Computed values

Compound; Symmetry; Theory; Absorption of a small sphere in water (400 to 700 nm) [μm²/μm³]; Absorption of a small sphere in water (700 to 1350 nm) [μm²/μm³]
Nb14RuPd; Cmmm, orthorhombic; DFT (r2SCAN); 12; 3.2
Pd8AuP2; C2/m, monoclinic; DFT (r2SCAN); 19; 5.4
Zr5Zn2; C2/c, monoclinic; DFT (r2SCAN); 12; 3.8
FePt2Cu; Pmmm; DFT (r2SCAN); 11; 4.6
YRh2In; P4/mmm, tetragonal; DFT (r2SCAN); 19; 5.7
SrIr2In5; Immm, orthorhombic; DFT (r2SCAN); 21; 6.1
Au2AgSb; Pmc21, orthorhombic; DFT (r2SCAN); 17; 2.9
SrTi2Nb2O6; P4/mmm; r²SCAN+U; 21; 9.4
VRh4Zn2Ga; P4/mmm, tetragonal; DFT (r2SCAN); 8.3; 3.5
PtAu5; Cmmm, orthorhombic; DFT (r2SCAN); 24; 3.7
Ba2Pd2Cu15; R-3m, rhombohedral; DFT (r2SCAN); 20; 5.1
YAgAu2Ga2; P-3m1, trigonal; DFT (r2SCAN); 25; 4.4
BaIrAl2; R-3m, rhombohedral; DFT (r2SCAN); 27; 5.4
HfCuGe; Pnma; DFT (r2SCAN); 13; 5.6
Ca2AuIn; P4/mmm; DFT (r2SCAN); 35; 4.1
AuIn2Ga; R3m, rhombohedral; DFT (r2SCAN); 9.9; 2.1